Computed values

Calculations on Ge<sub>5</sub>SSe<sub>3</sub>Te in R3m with r2SCAN+SOC (remark: doubtful: it includes the strain energy of another functional's geometry) yield a formation energy of -0.13 eV per atom. Calculations on LaNiO<sub>3</sub> in Imma (shear strain of +1.5% between the [010] and [001] directions) with PBEsol (remark: without LO-TO splitting) yield a highest zone-center phonon frequency of 606 cm⁻¹.